Calculated properties

With r2SCAN, we obtain for lithium zinc phosphide (LiZnP) in R3m an energy of formation of -0.57 eV per atom.

With r2SCAN, we obtain for α-tantalum hemicarbide in P-3m1 an energy of formation of -0.70 eV per atom. Experiment gives it a formation enthalpy of -208.4 kJ/mol (298.15 K).

Calculations on BiCl3 in P21/c with r²SCAN+D4 yield an energy of formation of -1.20 eV per atom. In the lab, BiCl3 (phase not stated) shows a formation enthalpy of -379.1 kJ/mol, or -0.9823 eV/atom (298 K).

Calculations on Au2Mo in Immm with r2SCAN yield an energy of formation of 0.32 eV per atom.

Calculations on CKO5Pu in P63/mmc with r2SCAN yield an energy of formation of -2.46 eV per atom.

Calculations on Ti4Ta3Os7 in P4/mmm with PBE yield an energy of formation of -0.52 eV per atom.

Calculations on HgSnMo2S4 in R-3m with r²SCAN+rVV10 yield an energy of formation of -0.65 eV per atom.

Calculations on HLaMoN2 in P4/mmm with r2SCAN yield an energy of formation of -0.98 eV per atom.

Calculations on CrVO3F in P1 with r²SCAN+U yield an energy of formation of -2.53 eV per atom.

With r2SCAN, we obtain for BaPd2Sb2 in I4/mmm (no spin) an energy of formation of -0.86 eV per atom.

Calculations on CrO2 in Pa-3 with r2SCAN yield an energy of formation of -2.02 eV per atom. As measured, CrO2 (P42/mnm) has a formation enthalpy of -598 kJ/mol (298 K).

With PBE, we obtain for Cu3InK2S4 in P42/mcm an energy of formation of -0.61 eV per atom.

Calculations on CdH2IN in Pmm2 with optB86b-vdW yield an energy of formation of -0.35 eV per atom.

With PBE, we obtain for Ga3Mg2Y3 in P63/mcm an energy of formation of -0.42 eV per atom.

Calculations on Ba2NdNbO6 in C2/m with PBE yield an energy of formation of -3.00 eV per atom.

Calculations on Br3RaRb in Pnma with r2SCAN yield an energy of formation of -2.27 eV per atom.

With r2SCAN, we obtain for K2PtF4 in I4/mmm (no spin) an energy of formation of -2.32 eV per atom.

With PBE, we obtain for Sr2AuP2 in P63/mmc an energy of formation of -0.94 eV per atom.

With r²SCAN+U+rVV10, we obtain for MnPO4·6H2O in Cc an energy of formation of -1.37 eV per atom.

Calculations on RbSrLaI6 in P312 with r²SCAN+rVV10 yield an energy of formation of -1.73 eV per atom.

Calculations on chromium oxybromide (CrOBr) in Pmmn with r²SCAN+rVV10 yield an energy of formation of -1.80 eV per atom.

Calculations on CrSeCl in Pmmn with r2SCAN yield an energy of formation of -1.14 eV per atom.

With r²SCAN+rVV10, we obtain for BaI5SbSr3 in P2/m an energy of formation of -1.82 eV per atom.

Calculations on Hf2Te in C2/m with r²SCAN+rVV10 yield an energy of formation of -0.59 eV per atom.

Calculations on BiCdO2Cl in Amm2 with r²SCAN+rVV10 yield an energy of formation of -1.41 eV per atom.

Calculations on LuPtSi in Pnma with r2SCAN yield an energy of formation of -1.27 eV per atom.

With r2SCAN, we obtain for F6Li2RbY in Pmc21 an energy of formation of -3.62 eV per atom.

Calculations on Al3Sn3Yb2 in Immm with r2SCAN yield an energy of formation of -0.34 eV per atom.

Calculations on AgO2Rb2 in C2/m (no spin) with r2SCAN yield an energy of formation of -0.89 eV per atom.

With r2SCAN, we obtain for Fe2NaO6Pb in P1 an energy of formation of -1.38 eV per atom.

With r2SCAN, we obtain for Mn2N3Nb in Cc an energy of formation of -0.83 eV per atom.

Calculations on Ga6Li3Zn in R-3m with r2SCAN yield an energy of formation of -0.26 eV per atom.